Simulation summary

PET-OMAD-S (machine-learned potential) gives rhombohedral AlZn3Mg2 (R-3m, No. 166) ((0001) in-plane biaxial strain of +1.6%) a strain energy of 3.098 meV/atom and a mean in-plane stress (negative in compression) of 1.850 GPa. DD-r2SCANH predicts that rhombohedral Be3HgS3Se (R3m, No. 160) (uniaxial strain ∥ [11-20]: +2%) has a computed energy gap of 2.67 eV. GAM predicts that trigonal Ga3PSb2 (P3m1, No. 156) has a formation enthalpy of -0.15 eV per atom. vdW-DF-cx predicts that monoclinic FeMn2CrTa2 (C2/m, No. 12) has a density of states within about 0.2 eV of the Fermi energy of 1.264 states/eV per atom, a spin polarization near EF of -11.19 % and a highest spin moment of any atom of 1.361 Bohr magnetons.